A substitutional tin impurity at the aluminum site (next to 6 Al and 6 Cu) in η2-CuAl [C2/m] (10% Sn doping) was studied in DFT-r2SCAN, where its average DOS within approximately ±0.4 eV of the Fermi level equals 0.219 states/eV per atom.
Zr$_5$Hf$_3$C$_2$N$_6$ [Pm] was studied in WC, where its average DOS within approximately ±0.4 eV of the Fermi level equals 0.281 states/eV per atom.
Within WC, Si$_7$C [P$\bar{4}$3m] is found to have an average DOS within approximately ±0.4 eV of the Fermi level of 0.096 states/eV per atom, a VRH shear modulus G of 70.25 GPa, a VRH Young's modulus of 173.1 GPa, a mixing enthalpy (reference states: C and Si, both in space group Fd$\bar{3}$m) of 169.8 meV/atom, a VRH Poisson's ratio of 0.232 and an empirical-model Hv of 10.61 GPa.
Within DFT (LDA), a substitutional antimony impurity at the iron site in CdI2-type FeBr$_2$ [P$\bar{3}$m1] (25% Sb doping) is found to have an average DOS within approximately ±0.4 eV of the Fermi level of 0.895 states/eV per atom, an electron spin polarization in an energy window around E$_F$ of -99.39 %, a total magnetization of the cell of 11 Bohr magnetons and a largest local spin magnetic moment μ$_{spin}$ of 3.256 Bohr magnetons.
Within DFT-PBE, a substitutional hafnium impurity at the iron site in InAlFe$_6$C$_2$ [Fm$\bar{3}$m] (8.33% Hf doping) is found to have an average DOS within approximately ±0.4 eV of the Fermi level of 0.960 states/eV per atom, an electron spin polarization in an energy window around E$_F$ of -26.91 %, a total magnetization of the cell of 12.91 Bohr magnetons and a largest local spin magnetic moment μ$_{spin}$ of 1.704 Bohr magnetons.
Within DFT-r2SCAN, FeB-type TiSi [Pnma] is found to have an average DOS within approximately ±0.4 eV of the Fermi level of 0.372 states/eV per atom.
Neutral antisite carbon on the silicon sublattice (next to 1 C) in Si$_3$C$_2$ [R$\bar{3}$m] (40-atom supercell) was studied in r2SCAN+rVV10, where its average DOS within approximately ±0.4 eV of the Fermi level equals 0.107 states/eV per atom.
Within DFT-PBE, MnZn [Pm-3m] is found to have an average DOS within approximately ±0.4 eV of the Fermi level of 0.558 states/eV per atom, an electron spin polarization in an energy window around E$_F$ of -43.54 % and a largest local spin magnetic moment μ$_{spin}$ of 2.721 Bohr magnetons. Measurements on Mn0.50Zn0.50 (alloy, β1, CsCl type, Pm-3m) find an ordered moment of 3.4 μB (for Mn, canted, total Mn moment, neutron diffraction).
Neutral antisite hafnium on the tantalum sublattice in Nb$_2$TaHfC$_4$ [P4mm] (32-atom supercell) was studied in DFT-r2SCAN, where its average DOS within approximately ±0.4 eV of the Fermi level equals 0.281 states/eV per atom.
ReVB$_4$ [P$\bar{6}$m2] was studied in DFT-PBE, where its average DOS within approximately ±0.4 eV of the Fermi level equals 0.299 states/eV per atom.
A neutral N vacancy (next to 6 Ti) in Ti3HfCN3 [P4/mmm] (32-atom cell) was studied in DFT-PBE, where its average DOS within approximately ±0.4 eV of the Fermi level equals 0.349 states/eV per atom.
Within DFT-PBEsol, AgSc$_2$GeN$_4$ [P$\bar{6}$m2] (remark: doubtful) is found to have an average DOS within approximately ±0.4 eV of the Fermi level of 0.222 states/eV per atom.
Within DFT-r2SCAN, a neutral vanadium vacancy in AlV$_2$C MAX phase (32-atom supercell) is found to have an average DOS within approximately ±0.4 eV of the Fermi level of 0.525 states/eV per atom.
Cd$_3$SeTe$_2$ [C2] was studied in DFT-r2SCAN, where its average DOS within approximately ±0.4 eV of the Fermi level equals 0.019 states/eV per atom.
A neutral silicon vacancy (next to 6 Co, 1 Ni and 6 Si) in NiCo$_3$Si$_4$ [R3] (32-atom supercell) was studied in DFT-r2SCAN, where its average DOS within approximately ±0.4 eV of the Fermi level equals 0.324 states/eV per atom.
Within DFT-PBEsol, a neutral arsenic vacancy (site 1 of 2) in Sn$_4$As$_3$ [R$\bar{3}$m] (28-atom supercell) is found to have an average DOS within approximately ±0.4 eV of the Fermi level of 0.375 states/eV per atom.
A neutral Ti interstitial in WTiC2 [P-6m2] (32-atom cell) was studied in DFT-PBEsol, where its average DOS within approximately ±0.4 eV of the Fermi level equals 0.369 states/eV per atom.
Within DFT-PBE, a substitutional scandium impurity at the zirconium site in C15 V$_2$Zr [Fd$\bar{3}$m] (1 out of 8) (remark: doubtful) is found to have an average DOS within approximately ±0.4 eV of the Fermi level of 1.834 states/eV per atom.
Within DFT-PBEsol, Ti$_3$WC$_4$ [R$\bar{3}$m] is found to have an average DOS within approximately ±0.4 eV of the Fermi level of 0.281 states/eV per atom.
A substitutional germanium impurity at the arsenic site (site 7 of 7) in SbAs$_7$ [Pm] (1 out of 28) was studied in PBE+D3(BJ), where its average DOS within approximately ±0.4 eV of the Fermi level equals 0.173 states/eV per atom.
In$_2$Co$_4$ZrHfSc$_2$ [Amm2] was studied in DFT-PBEsol, where its average DOS within approximately ±0.4 eV of the Fermi level equals 0.990 states/eV per atom.
Si$_3$CGe$_2$ [Cm] was studied in DFT-r2SCAN, where its average DOS within approximately ±0.4 eV of the Fermi level equals 0.083 states/eV per atom.
Within DFT-PBE, a substitutional cobalt impurity at the nickel site in NiPtSi$_2$ [Pmc2$_1$] (1 out of 8) is found to have an average DOS within approximately ±0.4 eV of the Fermi level of 0.266 states/eV per atom.
HfTaS3Se [P3m1] was studied in r2SCAN+rVV10, where its average DOS within approximately ±0.4 eV of the Fermi level equals 0.315 states/eV per atom.
Within SCAN, a neutral native oxygen interstitial in rutile IrO$_2$ (24-atom supercell) is found to have an average DOS within approximately ±0.4 eV of the Fermi level of 0.449 states/eV per atom.
Within DFT-PBEsol, MgCNi$_3$ [Pm$\bar{3}$m] (remark: doubtful) is found to have an average DOS within approximately ±0.4 eV of the Fermi level of 0.665 states/eV per atom.
A neutral H interstitial in Hf2SSeTe2 [P3m1] (24-atom cell) was studied in DFT (LDA), where its average DOS within approximately ±0.4 eV of the Fermi level equals 0.231 states/eV per atom.
A substitutional nitrogen impurity at the carbon site in NbHfC$_2$ [R$\bar{3}$m] (1 out of 14) was studied in DFT-PBEsol, where its average DOS within approximately ±0.4 eV of the Fermi level equals 0.309 states/eV per atom.
Neutral antisite iridium on the silicon sublattice (5-fold site) in IrLaSi$_3$ [I4mm] (25-atom supercell) was studied in DFT-PBEsol, where its average DOS within approximately ±0.4 eV of the Fermi level equals 0.347 states/eV per atom.
Within DFT (LDA), PdSeS [Pca2$_1$] (remark: doubtful) is found to have an average DOS within approximately ±0.4 eV of the Fermi level of 0.201 states/eV per atom.
Bi substituting for Sn (site 2 of 6) in AuCuSn2 [P3m1] (16.7% Bi) was studied in DFT-PBEsol (remark: doubtful), where its average DOS within approximately ±0.4 eV of the Fermi level equals 0.371 states/eV per atom.
Li [Im$\bar{3}$m] was studied in WC, where its average DOS within approximately ±0.4 eV of the Fermi level equals 0.476 states/eV per atom.